Compound; Symmetry; System; Theory; Remark; Defect formation energy [eV]
CuTi10Sb5; No. 5; Cu_{Ti}^0 center (6-fold site), vs. pure elements, 32 atoms/cell; r²SCAN; -; 1.46
LaCaPTe; No. 160; Va_{La}^0 center, vs. pure elements, 28 atoms/cell; SevenNet-l3i5 (machine-learned potential); -; 5.40
V2S; No. 129; Va_{S}^0 center, in the vanadium-rich limit, using a cell of 24 atoms; LDA; doubtful: it includes the strain energy of another functional's geometry; 0.90
CaMgP; I4/mmm; neutral Mg vacancy, 30-atom cell, from the pure elements; PBEsol; -; 0.83
CuPdTe4; No. 10; Va_{Pd}^0 center, vs. pure elements, 24 atoms/cell; MACE-MPA-0 (machine-learned potential); doubtful: the cells may differ in a second way, such as a distortion that only some of them made, so their differences needn't come from the stated change; 1.83
AlY2Mg; No. 123; Va_{Al}^0 center, vs. pure elements, 32 atoms/cell; PBEsol; -; 2.27
SnSc3N2; No. 194; Sc_{Sn}^0 center, vs. pure elements, 36 atoms/cell; MACE-MPA-0 (machine-learned potential); -; 1.22
Ga5AlP5As; P3m1; neutral As-on-Ga antisite (site 3 of 5), 48-atom cell, from the pure elements; PBEsol; -; 2.16
Rh3MgB; No. 38; Va_{Mg}^0 center, vs. pure elements, 30 atoms/cell; PBEsol; -; 2.40
Al2Se5; No. 12; Va_{Al}^0 center, in the selenium-rich limit, using a cell of 42 atoms; rVV10; doubtful: the cell's symmetry or starting geometry may have kept it from a lower structure; 1.83
Al2B2P3Sb; No. 160; Sb_{P}^0 center (site 3 of 3), vs. pure elements, 32 atoms/cell; MACE-MPA-0 (machine-learned potential); -; 0.45
SnCu2MgTe4; No. 111; Te_{Sn}^0 center, vs. pure elements, 32 atoms/cell; SevenNet-0 (machine-learned potential); -; 0.83
Ga5Cu; No. 140; Cu_{i}^0 center, in the copper-rich limit, using a cell of 24 atoms; TM; doubtful: it includes the strain energy of another functional's geometry; 0.41
Al9Cu2Pt4; No. 2; Cu_{Pt}^0 center (next to 8 Al, 1 Cu and 2 Pt), vs. pure elements, 30 atoms/cell; HSE06; doubtful: it includes the strain energy of another functional's geometry; 2.41
Pd3MgCa2Sb4; No. 115; Ca_{i}^0 center, vs. pure elements, 30 atoms/cell; r²SCAN; -; 0.85
Ta2ScSr3O9; No. 164; Sc_{Sr}^0 center (site 1 of 2), vs. pure elements, 30 atoms/cell; BEEF-vdW; doubtful: it includes the strain energy of another functional's geometry; 3.11
BiSn3Pd12; No. 123; Pd_{i}^0 center, vs. pure elements, 32 atoms/cell; MACE-MPA-0 (machine-learned potential); -; 3.42
HfCoGe; P4/nmm; neutral Ge vacancy, 24-atom cell, from the pure elements; HSE06; doubtful: it includes the strain energy of another functional's geometry; 3.65
Bi2AsTe; No. 166; He_{i}^0 center, vs. pure elements, 32 atoms/cell; rMS-RPBEl; doubtful: it includes the strain energy of another functional's geometry; 1.15
Sn5Ge5Si2; No. 8; Va_{Si}^0 center (site 2 of 2), vs. pure elements, 36 atoms/cell; r2SCAN+SOC; doubtful: it includes the strain energy of another functional's geometry; 1.07
ZnTi3O; No. 63; Va_{Ti}^0 center (site 2 of 2), vs. pure elements, 30 atoms/cell; PBEsol; -; 2.42
Y10In3Sn3; P-62m; neutral Y vacancy (next to 3 In, 3 Sn and 2 Y), 32-atom cell, from the pure elements; r2SCAN+rVV10; -; 3.03
Rh3NbTi2; No. 123; Va_{Rh}^0 center (14-fold site), vs. pure elements, 24 atoms/cell; r²SCAN; -; 2.23
Pt4S4Se3Te; P3m1; neutral H interstitial, 36-atom cell, from the pure elements; HSE06; doubtful: it includes the strain energy of another functional's geometry; 0.58
WTaSe3Te; No. 44; Va_{W}^0 center, vs. pure elements, 24 atoms/cell; r²SCAN; doubtful: it includes the strain energy of another functional's geometry; 3.03
AlAuV4C2; No. 187; Au_{Al}^0 center, vs. pure elements, 32 atoms/cell; PBEsol; -; 0.26
In4Ga2P3As3; Pm; neutral In-on-Ga antisite (next to 1 As and 3 P), 24-atom cell, from the pure elements; BLYP; doubtful: it includes the strain energy of another functional's geometry; 0.52
SnMn2MgO6; No. 146; Sn_{Mn}^0 center (site 1 of 2), vs. pure elements, 40 atoms/cell; LDA; doubtful: it includes the strain energy of another functional's geometry; 0.79
SnPd4BaP2; No. 123; P_{Pd}^0 center, vs. pure elements, 32 atoms/cell; HSE06; doubtful: it includes the strain energy of another functional's geometry; 0.83
Zr3HfSe8; No. 166; Zr_{i}^0 center, vs. pure elements, 24 atoms/cell; HSE06+D3(BJ); doubtful: it includes the strain energy of another functional's geometry; -1.66
GaRh2Hf; No. 123; Va_{Hf}^0 center, vs. pure elements, 32 atoms/cell; r²SCAN; -; 1.80
hexagonal lanthanum(III) bromide; -; Va_{Br}^0 center, in the bromine-rich limit, using a cell of 24 atoms; HSE06; doubtful: it includes the strain energy of another functional's geometry; 3.58